Computed values

When a Pd substitutional on Ni (Pd_{Ni}) in ScNi2B (scandium nickel boride) [P3212] (site fraction 1/18) is calculated with hybrid DFT (HSE06) (remark: doubtful: it includes the strain energy of another functional's geometry), the energy of substitution is -0.31 eV.
We ran DFT (r2SCAN) on a Bi substitutional on Ta (Bi_{Ta}) in TaNb3Mo intermetallic [P-1] (site fraction 1/6) and found that its energy of substitution is 0.73 eV.
When a Co substitutional on Al (Co_{Al}) in B2 AlPd (site fraction 1/16) is calculated with DFT (r2SCAN) (remark: doubtful), the energy of substitution is 1.45 eV.
When an I substitutional on S (I_{S}) in orthorhombic S2Si [Ibam] (site fraction 1/24) is calculated with r2SCAN+D3(BJ)-ATM, the energy of substitution is 2.27 eV.
We ran PET-MAD-S 1.6 (machine-learned potential) on a Cd substitutional on Zn (Cd_{Zn}) in LiZn2GaS4 (lithium zinc gallium sulfide) [I-42m] (site fraction 1/8) and found that its energy of substitution is 0.48 eV.
We ran hybrid DFT (HSE06) on Sr substituting for K (12-fold site) in K3Zn2F7 [I4/mmm] (1 in 6) (remark: doubtful: it includes the strain energy of another functional's geometry) and found that its energy of substitution is 0.33 eV.
We ran r2SCAN+rVV10 on a Mg substitutional on Zn (Mg_{Zn}) (site 2 of 2) in O4SiZn2 [R-3] (site fraction 1/12) and found that its energy of substitution is -2.75 eV.
When Te substituting for Lu in M-type LuTaO4 [C2/c] (1 in 4) is calculated with hybrid DFT (HSE06), the energy of substitution is 10.47 eV.
When a Zn substitutional on Ga (Zn_{Ga}) (site 4 of 4) in Ga2S3 (gallium sulfide) [Cm] (site fraction 1/12) is calculated with MACE-MPA-0 (machine-learned potential), the energy of substitution is 0.20 eV.
We ran DFT (PBEsol) on a Zr substitutional on Hf (Zr_{Hf}) in ScHf2B6 (scandium hafnium boride) [P-31m] (site fraction 1/12) and found that its energy of substitution is 0.09 eV.
When a Cd substitutional on Au (Cd_{Au}) in Y4AuCu2Zn intermetallic [R-3m] (site fraction 1/4) is calculated with DFT (PBEsol), the energy of substitution is 1.23 eV.
When a Re substitutional on Mn (Re_{Mn}) in Br2Cl4K2Mn [I4/mmm] (site fraction 1/4) is calculated with DFT (r2SCAN), the energy of substitution is 1.36 eV.
When a Te substitutional on Se (Te_{Se}) (next to 3 Cd and 1 Zn) in Cd2ZnSe3 (cadmium zinc selenide) [P31m] (site fraction 1/18) is calculated with PET-OMat-S (machine-learned potential), the energy of substitution is 0.56 eV.
When a Li substitutional on As (Li_{As}) in AsCu3S4 [P-43m] (site fraction 1/8) is calculated with hybrid DFT (HSE06), the energy of substitution is 1.29 eV.
We ran DFT (r2SCAN) on a Cr substitutional on Nb (Cr_{Nb}) in HfNb2Mo intermetallic [P4/mmm] (site fraction 1/16) and found that its energy of substitution is 0.96 eV.
When a Si substitutional on Al (Si_{Al}) in TaRuCoAl intermetallic [F-43m] (site fraction 1/8) is calculated with DFT (PBEsol), the energy of substitution is 0.34 eV.
When a Bi substitutional on Ca (Bi_{Ca}) in CaMnF6 (calcium manganese fluoride) [P312] (site fraction 1/6) is calculated with DFT (PBEsol) (remark: doubtful: two programs disagree under PBEsol), the energy of substitution is 5.40 eV.
We ran r2SCAN+SOC on a Cd substitutional on In (Cd_{In}) in K2InBiBr6 (potassium indium bismuth bromide) [R3] (site fraction 1/4) (remark: doubtful) and found that its energy of substitution is 0.30 eV.
We ran BEEF-vdW on a Sb substitutional on Se (Sb_{Se}) (site 2 of 2) in 4Hb-Se2Ta [P63/mmc] (site fraction 1/32) (remark: doubtful: it includes the strain energy of another functional's geometry) and found that its energy of substitution is 2.00 eV.
When a Lu substitutional on In (Lu_{In}) (10-fold site) in tetragonal InTe [I4/mcm] (site fraction 1/16) is calculated with hybrid DFT (HSE06) (remark: doubtful: the cell's symmetry or starting geometry may have kept it from a lower structure), the energy of substitution is -0.90 eV.
We ran rVV10 on a Sb substitutional on S (Sb_{S}) (site 1 of 7) in S7SeSn2Ta2 [P3m1] (site fraction 1/28) and found that its energy of substitution is 1.97 eV.
When Ru substituting for Fe in spinel MnFe2O4 [Fd-3m] (1 in 8) is calculated with SCAN+rVV10 (remark: doubtful: it includes the strain energy of another functional's geometry), the energy of substitution is 1.03 eV.
When Bi substituting for Mn in Ag4Mn3Te8 [R-3m] (1 in 6) is calculated with DFT (LDA) (remark: doubtful: it includes the strain energy of another functional's geometry), the energy of substitution is 0.47 eV.
We ran PET-OMat-S (machine-learned potential) on a Pb substitutional on Bi (Pb_{Bi}) (site 1 of 2) in rhombohedral BaBiO3 (site fraction 1/6) and found that its energy of substitution is 0.66 eV.
When Pb substituting for Ga in KGaPo2 [I4/mcm] (1 in 8) is calculated with DFT (LDA) (remark: doubtful: it includes the strain energy of another functional's geometry), the energy of substitution is 0.45 eV.
We ran DFT (r2SCAN) on a Ni substitutional on Fe (Ni_{Fe}) in L10 FePt [P4/mmm] (site fraction 1/16) and found that its energy of substitution is 0.20 eV.
When a Zn substitutional on vanadium (Zn_{V}) in scheelite O4ScV (site fraction 1/4) is calculated with GAM (remark: doubtful: it includes the strain energy of another functional's geometry), the energy of substitution is 7.75 eV.
We ran DFT (LDA) on Si substituting for Al in Cu2ZnAlSe4 [I-42m] (1 in 4) (remark: doubtful: it includes the strain energy of another functional's geometry) and found that its energy of substitution is 1.00 eV.
When P substituting for N in Sr3MgN [R-3m] (1 in 7) is calculated with r2SCAN+D4, the energy of substitution is -0.86 eV.
When Ga substituting for Zn in ZnO2 [Pa-3] (1 in 16) is calculated with DFT (PBEsol), the energy of substitution is 0.84 eV.
We ran hybrid DFT (HSE06) on a Li substitutional on Au (Li_{Au}) (12-fold site) in Au4AgCu2 intermetallic [Pbam] (site fraction 1/16) and found that its energy of substitution is -0.94 eV.
When an Y substitutional on In (Y_{In}) in thortveitite-type Ge2In2O7 (site fraction 1/6) is calculated with DFT (PBEsol), the energy of substitution is -5.53 eV.